Formula & System & Theory & Remark & Thermochemical threshold energy at 0 K [eV] \\
\hline
gas-phase negative-ion formation process PS + e⁻ → S + P⁻ & - & r2SCAN-D4//ωB97X-D3(BJ) & not checked against measurements & 3.78 \\
e + SiOF(OH) → O + SiF(OH)+ + 2e (dissociative ionization, gas phase) & - & CCSD(T)//ωB97X-D3(BJ) & not checked against measurements & 15.38 \\
electron-impact ion-pair formation from gas-phase SiH$_2$FI giving SiH$_2$I⁺ and F⁻ & - & r2SCAN-D4//ωB97X-D3(BJ) & not checked against measurements & 10.74 \\
gas-phase dissociative electron attachment e⁻ + Ta(NtBu)(NEt2) → Ta(NtBu) + NEt2⁻ & - & r2SCAN-D4//ωB97X-D3(BJ) & not checked against measurements & 3.15 \\
gas-phase dissociative electron attachment e⁻ + SiMe2Br → SiMeBr⁻ + CH3 & - & ωB97M-V//ωB97X-D3(BJ) & not checked against measurements & 1.41 \\
gas-phase ion-pair formation e⁻ + MeSH → CH2SH⁺ + H⁻ + e⁻ & parent molecule: methanethiol & ωB97M-V//ωB97X-D3(BJ) & not checked against measurements & 10.76 \\
electron ionization of gaseous Cr(CO)$_5$ with neutral loss of Cr(CO)$_4$ to leave CO⁺ and 2 free electrons & - & PBE0-D3(BJ)//ωB97X-D3(BJ) & - & 15.76 \\
gas-phase dissociative electron attachment e⁻ + MoCl5(NHtBu) → MoCl5 + NHtBu⁻ & - & r2SCAN-D4//ωB97X-D3(BJ) & not checked against measurements; the neutral has a lower form & 0.86 \\
gas-phase dissociative electron attachment e⁻ + SnMe3(iPr) → SnMe3⁻ + iPr & - & r2SCAN-D4//ωB97X-D3(BJ) & not checked against measurements & 0.80 \\
the gas-phase ion-pair formation e⁻ + Mo(allyl)(CO) → Mo(allyl)⁻ + CO⁺ + e⁻ & - & r2SCAN-D4//ωB97X-D3(BJ) & not checked against measurements; a ground state's spin is unsure & 15.02 \\
gas-phase negative-ion formation process CuI + e⁻ → I + Cu⁻ & - & B2GP-PLYP-D3(BJ)//ωB97X-D3(BJ) & not checked against measurements; includes a large, rough spin-orbit shift & 1.69 \\
gas-phase dissociative ionization e⁻ + SiH3(iBu) → SiH3 + iBu⁺ (rearranged) + 2 e⁻ & - & ωB97M-V//ωB97X-D3(BJ) & not checked against measurements & 10.01 \\
the gas-phase dissociative electron attachment e⁻ + AlH2Br → AlH2 + Br⁻ & - & r2SCAN-D4//ωB97X-D3(BJ) & not checked against measurements & 1.05 \\
electron-impact ion-pair formation from gas-phase SOF$_3$ giving SF$_3$⁺ and O⁻ & - & CCSD(T)//ωB97X-D3(BJ) & not checked against measurements & 10.81 \\
the gas-phase ion-pair formation e⁻ + GeCl(OH) → Ge(OH)⁺ + Cl⁻ + e⁻ & - & r2SCAN-D4//ωB97X-D3(BJ) & not checked against measurements & 7.73 \\
the gas-phase dissociative electron attachment e⁻ + BiI → Bi + I⁻ & - & CCSD(T)//ωB97X-D3(BJ) & not checked against measurements & -1.01 \\